DFT results

amorphous SiO2 surface model (OH coverage = 4.1 nm⁻²), band of the antisymmetric deformation of CH3 bonded to N (2 modes per cell) at the reacting site after the step (O)2Hf(NEtMe)2* + H2O → (O)2Hf(NEtMe)(OH)* + HNEtMe (earlier: Hf(NEtMe)4 binds at O-H and loses NEtMe as HNEtMe, then the grafted group loses NEtMe as HNEtMe to another O-H), 1.5 nm² cell by r2SCAN+rVV10 (remark: such values missed their lab check in r2SCAN+rVV10; one small patch, and a learned potential made the glass; the product may have lower forms) => intensity-weighted mean harmonic frequency 1483 1/cm, harmonic frequency with H replaced by D 1063 1/cm